formula & symmetry & case & functional & remark & result \\
\hline
InGaSeTe & R3m & - & LDA (VWN) & doubtful: the gap is so narrow that the bands may be inverted & electron band mass 0.05 m₀ \\
GeZn3O4 & P4/mmm & - & MACE-MPA-0 (machine-learned potential) & - & ΔHf -1.2 eV atom⁻¹ \\
beta-tridymite silicon(IV) oxide & P63/mmc & -2% equibiaxial strain in (11-20) & non-SCC DFTB (tight binding) & - & energy difference ΔE with respect to the unstrained lattice 9.586 meV atom⁻¹; average in-plane stress (tensile positive) -4.675 GPa \\
InGa2P2As & Imm2 & - & PET-OMAD-S (machine-learned potential) & - & mean atomic volume 23 Å^3/atom \\
PbZrO2Se & P4/mmm & at 5 GPa & PBEsol & - & relative change in volume ΔV/V0 -4.283 % \\
In7GaPSb7 & Cm & - & PET-OMat-S (machine-learned potential) & without LO-TO splitting & highest optical phonon frequency at Γ 295 cm-1 \\
LiMnS2 & C2/m & - & MACE-MPA-0 (machine-learned potential) & not the ground state; doubtful & VRH shear modulus G 28.20 GPa; isotropic Young's modulus in the Voigt–Reuss–Hill (VRH) scheme 68.93 GPa; highest phonon frequency at q = 0 for the cell used in the calculation 312.8 cm-1; Poisson's ratio (Voigt–Reuss–Hill average) 0.222; polycrystalline P-wave velocity 4.870 km/s; polycrystalline shear wave velocity 2.911 km/s \\
TiWAl6 & P4/mmm & -2.4% equibiaxial strain in (001) & r2SCAN & without LO-TO splitting & highest optical phonon frequency at Γ 418 cm-1 \\